Compound & Symmetry & Case & Theory & Remark & Result & experimental value \\
\hline
Rb4MoSeS3 & R3m & - & HSE06@PBE & doubtful: the k-points may have missed a band edge, or a crossing of bands & calculated band-gap energy 1.44 eV & - \\
MgZnSiGeO6 & R3 & - & GGA-PBE & - & electron effective mass m* 0.32 mₑ & - \\
PdAl2 & Fm-3m & - & GGA-PBEsol & - & calculated band-gap energy 0.00 eV & - \\
tetragonal Pt2Si (100) & - & 9.8 Å film & GGA-PBE & doubtful & density of states within about 0.2 eV of the Fermi energy 0.430 states/eV per atom & - \\
rock-salt InN & - & substitutional hafnium impurity at the indium site, 1 in 16 & SevenNet-l3i5 (machine-learned potential) & - & ΔE_sub -4.10 eV & - \\
Li2NbSbO6 & R3 & neutral lithium on the niobium site, 40-atom cell & GGA-PBE & - & net spin magnetisation per cell 4 μB; highest spin moment of any atom 0.543 μB & - \\
Pb2SSe (11-20) & R3m & 8.4 Å film & HSE06@PBE & - & conduction band minimum below the vacuum level 3.28 eV & - \\
Ti3MoN2 (100) & Imm2 & 6.3 Å film & GGA-PBE & - & average nearest-neighbor distance 2.010 Å; extent of the slab's atomic coordinates along the surface normal 4.469 Å; minimum interatomic distance 1.960 Å & - \\
Ge2BiSbTe5 (010) & Cm & 9.3 Å film & HSE06@PBE & doubtful: differences from other cells or methods may come from unequal k-meshes, smearings or other settings & calculated minimum direct energy gap 0.488 eV & - \\
InAlS3 & Cc & - & GGA-PBEsol & - & calculated band-gap energy 1.60 eV & - \\
ZrSiC2 & P63mc & (10-10) surface, 11.7 Å film & GGA-PBE & doubtful: the cells may differ in a second way, such as a distortion that only some of them made, so their differences needn't come from the stated change & γ_surf 1.30 J/m2 & - \\
Ge2SnSiO8 & Immm & - & rigid-ion Morse (force field) & - & Hill-averaged shear modulus GH 140.1 GPa; aggregate Young's modulus Y (VRH) 355.9 GPa; frequency of the highest optical mode at Γ in the computed cell 1001 1/cm; excess enthalpy over a mechanical mixture of Cmmm GeSiO4 and Cmmm GeSnO4 37.56 meV per atom & - \\
GaSb & Pa-3 & - & GGA-PBE & - & calculated band-gap energy 0.00 eV & GaSb (sphalerite, F-43m): band gap 0.72 eV \\
PbSe & - & sheet & GGA-PBEsol & - & lattice parameter a 4.326 Å; b 4.326 Å; average nearest-neighbor distance 2.796 Å; out-of-plane distance between the outermost atoms 2.853 Å; average bond length from Pb to its 5 closest atoms 3.007 Å & - \\
Co2NiSi6 & I4/mmm & - & GGA-PBE & - & lattice parameter a 3.799 Å; cell parameter along the c axis 16.13 Å & - \\
beta-Bi2Ti4O11 & - & neutral interstitial titanium, 34-atom cell, from the pure elements & r²SCAN & doubtful: it includes the strain energy of another functional's geometry & defect formation energy -0.36 eV & - \\
AgAu & P4/mmm & - & EAM (force field) & - & Hill-averaged shear modulus GH 34.50 GPa; aggregate Young's modulus Y (VRH) 95.48 GPa; enthalpy of mixing ΔH_mix with respect to pure Fm-3m silver and Fm-3m gold 1.003 meV per atom & - \\
KScSn2O6 & Pmm2 & - & GGA-PBE & - & lattice parameter a 3.450 Å; b 7.819 Å; cell parameter along the c axis 5.212 Å; mass per unit volume 4.931 g cm⁻³; average nearest-neighbor distance 2.097 Å; average bond length from Sn to its 5 closest atoms 2.041 Å & - \\
Fe3CoPdNi & Cm & - & GGA-PBEsol & - & minimum interatomic distance 2.456 Å & - \\
Ag2Se & Cmcm & (100) surface, 4.5 Å film & RPBE & doubtful: it includes the strain energy of another functional's geometry & γ_surf 0.15 J/m2 & - \\
ScYN2 & - & (11-20) film, about 8 Å thick, with Bi for the outermost Sc & GGA-PBE & - & calculated band-gap energy 1.30 eV & - \\
SrTiGeO5 & P2_1/c & - & RPBE & doubtful: it includes the strain energy of another functional's geometry & E_form -2.44 eV/atom & - \\
YGa2 & P6/mmm & (11-20) surface, 10.6 Å film & GGA-PBE & - & work function Φ 4.29 eV & - \\
B2CS & R3m & neutral S vacancy, 28-atom cell & HSE & - & calculated largest energy gap near the Fermi level 2.478 eV; calculated HOMO-LUMO gap 2.478 eV & - \\